Calculated properties

- t-ZrO2 (101) slab in vacuum (P42/nmc, 6 cation layers), indexed on a 3.6 × 3.6 × 5.2 Å cell, 1×2 cell, bare, doped with 2 Al for Zr and 1 O vacancy per 91 Å² cell, dopants in the outermost cation layer: PBEsol on r2SCAN+rVV10 geometries (remark: not checked against measurements) solution energy (taking up corundum and giving off monoclinic ZrO2) 0.592 eV per Al, change on doping in the vacuum-level step (face near the dopants minus far face) 0.06 eV
- freestanding HfO2 membrane with (-111) faces and 6 cation layers, derived from the monoclinic P21/c polymorph, with 2 H2O taken up on each face, doped with 2 Al for Hf and 1 O vacancy per 44 Å² cell, dopants in the middle layers: LDA on r2SCAN+rVV10 geometries (remark: not checked against measurements) solution energy (taking up corundum and giving off monoclinic HfO2) 1.564 eV per Al